DFT results

We ran r2SCAN on HgZn2CdTe4 (Pm) and found that its mean electron effective mass is 0.07 electron masses.